Compound & Symmetry & System & Functional & Remark & Result \\
\hline
Ti-Ag compound Ti3Ag & P6_3/mmc & (0001)-oriented surface, 9.6 Å thick layer & PBEsol & - & average nearest-neighbour interatomic distance 2.802 angstrom; height difference between the highest and lowest nuclei in the film 7.107 angstrom; minimum nearest-neighbour distance 2.774 angstrom \\
La-Pt compound LaPt5 & P6/mmm & Sr dopant on a La site (Sr_{La}), substitution level 1/6 & PBEsol & - & ΔE_sub 1.4 eV \\
InAlO3 & R3c & - & SevenNet-l3i5 (machine-learned potential) & without LO-TO splitting & highest optical phonon frequency at Γ 668 1/cm \\
CaCl2-type TiO2 & - & N dopant on an O site (N_{O}), biaxial ε∥ = -1.5% on (100), doping level 1/32 & LDA & - & total magnetization of the cell 1 μ_B; largest atomic spin magnetic moment 0.765 μ_B \\